Computed values

Compound	Case	Functional	Remark	Result
HN(CH3)2/Mo(321)	-	rev-vdW-DF2	-	ΔZPE_ads 0.06 eV; q_ads (Bader) 0.01 e; ΔΦ upon adsorption (1 adsorbate per 1.11 nm²) -0.80 eV; highest harmonic vibrational frequency of the adsorbate 3270 cm^-1
SiCl3N(C(CH3)(NCH(CH3)2))(CH(CH3)2) adsorbed on Co/Si-terminated CoSi(100)	-	rev-vdW-DF2	a lower, chelated state may have been missed	ΔZPE_ads -0.05 eV; q_ads (Bader) -0.03 e; ΔΦ upon adsorption (1 adsorbate per 1.56 nm²) -0.69 eV; highest harmonic vibrational frequency of the adsorbate 3066 cm^-1
CH3NCH2 adsorbed on the Al-terminated RuAl(100) surface	-	rev-vdW-DF2	-	ΔZPE_ads 0.02 eV; q_ads (Bader) -1.60 e; ΔΦ upon adsorption (1 adsorbate per 1.07 nm²) 0.09 eV; highest harmonic vibrational frequency of the adsorbate 2946 cm^-1
Al(Me-amd)Cl2 adsorbed on Al-terminated θ-CuAl2(001)	Me-amd: N,N'-dimethylacetamidinate	rev-vdW-DF2	-	ΔZPE_ads 0.01 eV; q_ads (Bader) -2.03 e; ΔΦ upon adsorption (1 adsorbate per 1.46 nm²) 0.36 eV; highest harmonic vibrational frequency of the adsorbate 3018 cm^-1
Sc(acac)3 adsorbed on Sc/Si-terminated ScSi(010) (axes c < a < b)	acac: acetylacetonate	rev-vdW-DF2	the program warned about an electronic state	ΔZPE_ads -0.1 eV; q_ads (Bader) -2.64 e; ΔΦ upon adsorption (1 adsorbate per 1.6 nm²) 0.17 eV; highest harmonic vibrational frequency of the adsorbate 3106 cm^-1
SiH2F2 adsorbed on Si-terminated TiSi2(111) (Strukturbericht C54)	-	rev-vdW-DF2	some starts fell apart, so it may be short-lived	ΔZPE_ads -0.05 eV; q_ads (Bader) -0.58 e; ΔΦ upon adsorption (1 adsorbate per 1.36 nm²) 0.43 eV; highest harmonic vibrational frequency of the adsorbate 2110 cm^-1
C2H4 adsorbed on Ni-terminated δ-Ni2Si(100) (axes b < a < c)	-	rev-vdW-DF2	-	ΔZPE_ads 0.06 eV; q_ads (Bader) -0.08 e; ΔΦ upon adsorption (1 adsorbate per 1.05 nm²) -0.32 eV; highest harmonic vibrational frequency of the adsorbate 3130 cm^-1
WF5(ads) on Si-terminated WSi2(112), tetragonal phase	-	rev-vdW-DF2	some starts fell apart, so it may be short-lived	ΔZPE_ads 0.03 eV; q_ads (Bader) -0.94 e; ΔΦ upon adsorption (1 adsorbate per 1.24 nm²) 0.85 eV; highest harmonic vibrational frequency of the adsorbate 635 cm^-1
Cu(Me-amd) adsorbed on Cu(111)	Me-amd: N,N'-dimethylacetamidinate	rev-vdW-DF2	-	ΔZPE_ads 0.07 eV; q_ads (Bader) -0.26 e; ΔΦ upon adsorption (1 adsorbate per 0.9 nm²) -1.43 eV; highest harmonic vibrational frequency of the adsorbate 3082 cm^-1
C6H6 adsorbed on Ru/Si-terminated CsCl-type RuSi(110)	-	rev-vdW-DF2	-	ΔZPE_ads 0.01 eV; q_ads (Bader) -0.16 e; ΔΦ upon adsorption (1 adsorbate per 0.97 nm²) -0.83 eV; highest harmonic vibrational frequency of the adsorbate 3099 cm^-1
Cl atom adsorbed on the Ni(111) surface	-	rev-vdW-DF2	-	ΔZPE_ads 0.03 eV; q_ads (Bader) -0.45 e; ΔΦ upon adsorption (1 adsorbate per 0.85 nm²) -0.05 eV; highest harmonic vibrational frequency of the adsorbate 235 cm^-1
CH2CO/Co(0001)	-	rev-vdW-DF2	-	ΔZPE_ads 0.03 eV; q_ads (Bader) -0.72 e; ΔΦ upon adsorption (1 adsorbate per 0.85 nm²) -0.14 eV; highest harmonic vibrational frequency of the adsorbate 3007 cm^-1
atomic chlorine adsorbed on IrAl(110) exposing both Al and Ir atoms	-	rev-vdW-DF2	-	ΔZPE_ads 0.02 eV; q_ads (Bader) -0.66 e; ΔΦ upon adsorption (1 adsorbate per 1.02 nm²) -0.01 eV; highest harmonic vibrational frequency of the adsorbate 225 cm^-1
Al(N(CH3)2)2Cp adsorbed on Al/Co-terminated CoAl(110)	-	rev-vdW-DF2	the program warned about an electronic state	ΔZPE_ads 0 eV; q_ads (Bader) -0.68 e; ΔΦ upon adsorption (1 adsorbate per 1.6 nm²) -0.81 eV; highest harmonic vibrational frequency of the adsorbate 3082 cm^-1
adsorbed [Al(CH3CH(CH2)CH3)2(acac)] on the aluminum/rhodium-terminated (110) surface of RhAl	acac: acetylacetonate	rev-vdW-DF2	-	ΔZPE_ads -0.07 eV; q_ads (Bader) -1.18 e; ΔΦ upon adsorption (1 adsorbate per 1.77 nm²) -0.55 eV; highest harmonic vibrational frequency of the adsorbate 3031 cm^-1
Rh(EtCp)(cod) adsorbed on Rh(211)	cod: 1,5-cyclooctadiene	rev-vdW-DF2	some starts fell apart, so it may be short-lived	ΔZPE_ads -0.18 eV; q_ads (Bader) -0.21 e; ΔΦ upon adsorption (1 adsorbate per 1.78 nm²) -0.96 eV; highest harmonic vibrational frequency of the adsorbate 3024 cm^-1